Simulation summary

* reaction Co(iPr-dad)2* → Co(CH3CH(CH3)NCHCNCH(CH3)CH3)(iPr-dad)* + H* on Si-terminated CoSi2(111) precovered with 2.0 N(CH3)2 per nm², 1.49 nm² cell, iPr-dad: 1,4-diisopropyl-1,4-diazabutadiene: rev-vdW-DF2 (remark: this method missed its lab check on clean surfaces' barriers; the barrier may be too high, as the path starts above the reactants' lowest state; any barrier to entering the layer is left out) apparent activation energy relative to the gas-phase reactant -0.31 eV
* the reaction Cu(P(CH3)3)(acac)* → Cu(P(CH3)3)* + acac* on Al-terminated θ-CuAl2(001) precovered with 15.9 Al per nm², 1.83 nm² cell, acac: acetylacetonate: r2SCAN+rVV10//rev-vdW-DF2 (remark: the same calculation in rev-vdW-DF2 missed its lab check on clean surfaces' barriers; the saddle has no imaginary mode on a rigid slab) apparent activation energy relative to the gas-phase reactant -3.04 eV
* the reaction SiH4* → SiH3* + H* on Si-terminated tetragonal WSi2(112) precovered with 8.0 Cl per nm², 1.24 nm² cell: rev-vdW-DF2 (remark: this method missed its lab check on clean surfaces' barriers; the layer has a lower arrangement that the search missed; the surface itself rearranges; counts from the reactant's rearranged layer; may include a further rebuilding of the surface) apparent activation energy relative to the gas-phase reactant 1.45 eV, ΔE$_{TS}$ relative to the clean surface (gas-phase reference for both) 1.22 eV
* the reaction SiHCl3* → SiCl3* + H* on Ni-terminated δ-Ni2Si(100) (axes b < a < c) precovered with 22.9 Ni per nm², 1.05 nm² cell: RPBE//rev-vdW-DF2 (remark: the saddle is mainly another motion than the bond's breaking) apparent activation energy relative to the gas-phase reactant 0.06 eV
* formation of Ir(CO)$_3$* and Cl* from IrCl(CO)$_3$* on the Al/Ir-terminated IrAl(110) slab at an initial coverage of 15.6 Ir* per nm², 1.02 nm² of surface per periodic cell: optB88-vdW//rev-vdW-DF2 (remark: the same calculation in rev-vdW-DF2 missed its lab check on clean surfaces' barriers) apparent activation energy relative to the gas-phase reactant -3.86 eV
* reaction Mo((CH3)3CN)2(N(CH3)2)2* → Mo((CH3)3CN)2(CH3NCH2)(N(CH3)2)* + H* on Si-terminated tetragonal MoSi2(112) precovered with 1.8 (CH3)3CN per nm², 1.65 nm² of surface per periodic cell: r2SCAN+rVV10//rev-vdW-DF2 (remark: the same calculation in rev-vdW-DF2 missed its lab check on clean surfaces' barriers; the barrier may be far too high, as the path may not begin at the reactant's lowest pose; the surface itself rearranges; only an estimate, as no saddle converged) apparent activation energy relative to the gas-phase reactant -1.24 eV, ΔE$_{TS}$ relative to the clean surface (gas-phase reference for both) 0.75 eV
* the reaction Mo(CO)6* → Mo(CO)5* + CO* on Mo(321) precovered with 10.8 O per nm², 1.67 nm² cell: optB88-vdW//rev-vdW-DF2 (remark: the same calculation in rev-vdW-DF2 missed its lab check on clean surfaces' barriers; the layer rearranges into a higher form than its reference, and a lower one may exist; any barrier to entering the layer is left out) apparent activation energy relative to the gas-phase reactant -0.01 eV
* the reaction Rh(hfac)(CO)2* → Rh(hfac)(CO)* + CO* on Rh(111) precovered with 5.7 CO per nm², 1.57 nm² cell, hfac: hexafluoroacetylacetonate: RPBE//rev-vdW-DF2 (remark: the top lies below the separated reactants or products) apparent activation energy relative to the gas-phase reactant 1.48 eV, ΔE$_{TS}$ relative to the clean surface (gas-phase reference for both) 1.62 eV
* elementary step AlH(CH$_3$)$_2$* → Al(CH$_3$)$_2$* + H* on CoAl(110) (Al/Co termination, CH$_3$ precoverage 6.6 nm⁻²), 0.91 nm² of surface per periodic cell: optB88-vdW//rev-vdW-DF2 (remark: the same calculation in rev-vdW-DF2 missed its lab check on clean surfaces' barriers) apparent activation energy relative to the gas-phase reactant -1.59 eV, ΔE$_{TS}$ relative to the clean surface (gas-phase reference for both) 0.85 eV
* the reaction chd* → cyclo[CH2CHCHCHCHCH]* + H* on Ru(0001) precovered with 1.3 dmpd per nm², 1.59 nm² cell, chd: 1,3-cyclohexadiene, dmpd: 2,4-dimethylpentadienyl: rev-vdW-DF2 (remark: this method missed its lab check on clean surfaces' barriers; any barrier to entering the layer is left out) apparent activation energy relative to the gas-phase reactant -1.98 eV
* the reaction Pt(CH2CHCH2)2* → Pt(CH2CHCH2)(CH2CHCH)* + H* on Si-terminated PtSi(011) (axes b < a < c) precovered with 17.7 Pt per nm², 1.58 nm² cell: optB88-vdW//rev-vdW-DF2 (remark: the same calculation in rev-vdW-DF2 missed its lab check on clean surfaces' barriers; DFT didn't follow the whole path) apparent activation energy relative to the gas-phase reactant -1.95 eV
* reaction Si$_2$H$_6$* → 2 SiH$_3$* on Si-terminated NiSi$_2$(111) precovered with 1.7 PF$_3$ per nm², 1.15 nm² of surface per periodic cell: RPBE//rev-vdW-DF2 (remark: only an estimate, as no saddle converged) apparent activation energy relative to the gas-phase reactant 1.22 eV, ΔE$_{TS}$ relative to the clean surface (gas-phase reference for both) -0.05 eV
* reaction TiCpCl3* → Ti(cyclo[CCHCHCHCH])Cl3* + H* on Al-terminated γ-TiAl(110) precovered with 7.3 CH3 per nm², 1.37 nm² of surface per periodic cell: RPBE//rev-vdW-DF2 (remark: the barrier may be too high, as the path starts above the reactants' lowest state; the surface itself rearranges; counts from the reactant's rearranged layer; the top may be too high, as its layer is in a higher form than the reactant's; a lower path, on which other bonds change too, may exist) apparent activation energy relative to the gas-phase reactant 3.92 eV, ΔE$_{TS}$ relative to the clean surface (gas-phase reference for both) 2.41 eV
* reaction Ir(EtCp)(cod)* → Ir(cod)* + (EtCp)* on Ir(211) precovered with 7.7 CO per nm², 1.82 nm² cell, cod: 1,5-cyclooctadiene: RPBE//rev-vdW-DF2 (remark: any barrier to entering the layer is left out; DFT didn't follow the whole path) apparent activation energy relative to the gas-phase reactant 2.19 eV
* the reaction cyclo[CH2CH2CH2CH2CH2]* → cyclo[CH2CH2CH2CH2CH]* + H* on Al/Cu-terminated η2-CuAl(001) (axes b < c < a): RPBE//rev-vdW-DF2 apparent activation energy relative to the gas-phase reactant 1.64 eV
* the reaction Al(CH3CH(CH2)CH3)2(Cp)* → Al(CH3CH(CH2)CH3)2* + (Cp)* on Al/Ru-terminated RuAl(110): RPBE//rev-vdW-DF2 apparent activation energy relative to the gas-phase reactant -0.55 eV
* reaction AlH3(N(CH3)3)* → AlH2(N(CH3)3)* + H* on Al/Sc-terminated Al3Sc(111) precovered with 2.5 Me-amd per nm², 2.03 nm² cell, Me-amd: N,N'-dimethylacetamidinate: r2SCAN+rVV10//rev-vdW-DF2 (remark: the same calculation in rev-vdW-DF2 missed its lab check on clean surfaces' barriers; the layer rearranges into a higher form than its reference, and a lower one may exist) apparent activation energy relative to the gas-phase reactant -1.05 eV
* Al(iPr-amd)Cl2* → AlCl2* + iPr-amd* on Al-terminated Ni2Al3(10-11), iPr-amd: N,N'-diisopropylacetamidinate: RPBE//rev-vdW-DF2 apparent activation energy relative to the gas-phase reactant 0.96 eV
* reaction RuCl2(CO)3* → RuCl2(CO)2* + CO* on Ru/Si-terminated CsCl-type RuSi(110) precovered with 14.4 Si per nm², supercell area of 0.97 nm²: optB88-vdW//rev-vdW-DF2 (remark: the same calculation in rev-vdW-DF2 missed its lab check on clean surfaces' barriers; the barrier may be too high, as the path starts above the reactants' lowest state; only an estimate, as no saddle converged) apparent activation energy relative to the gas-phase reactant -1.56 eV, ΔE$_{TS}$ relative to the clean surface (gas-phase reference for both) 1.09 eV
* the reaction Ni(iPr-amd)2* → Ni(CH3CH(CH3)NC(CH3)NC(CH3)CH3)(iPr-amd)* + H* on Al/Ni-terminated NiAl(110) precovered with 0.6 iPr-amd per nm², 1.64 nm² cell, iPr-amd: N,N'-diisopropylacetamidinate: RPBE//rev-vdW-DF2 (remark: any barrier to entering the layer is left out) apparent activation energy relative to the gas-phase reactant 3.59 eV
* reaction Si2Cl6* → 2 SiCl3* on Co/Si-terminated CoSi(100) precovered with 1.3 iPr-amd per nm², 1.56 nm² cell, iPr-amd: N,N'-diisopropylacetamidinate: RPBE//rev-vdW-DF2 (remark: only an estimate, as no saddle converged) apparent activation energy relative to the gas-phase reactant 2.58 eV
* elementary step SiCl$_4$* → Cl* + SiCl$_3$* on an Si-terminated MnP-type RhSi(011) slab (lattice setting b < a < c) carrying 12.6 preadsorbed Si per nm², 1.58 nm² of surface per periodic cell: RPBE//rev-vdW-DF2 (remark: the search may have missed a lower arrangement of the layer; the saddle is mainly another motion than the bond's breaking) apparent activation energy relative to the gas-phase reactant 1.12 eV
* the reaction MoBr4* → MoBr3* + Br* on Si-terminated Mo3Si(110) precovered with 5.9 I per nm², 1.35 nm² cell: RPBE//rev-vdW-DF2 (remark: any barrier to entering the layer is left out) apparent activation energy relative to the gas-phase reactant 1.56 eV
* reaction IrCl(CO)3* → IrCl(CO)2* + CO* on Si-terminated IrSi(011) (axes b < a < c) precovered with 7.6 Cl per nm², 1.57 nm² of surface per periodic cell: rev-vdW-DF2 (remark: this method missed its lab check on clean surfaces' barriers; the layer rearranges into a higher form than its reference, and a lower one may exist) apparent activation energy relative to the gas-phase reactant -0.28 eV, ΔE$_{TS}$ relative to the clean surface (gas-phase reference for both) 2.64 eV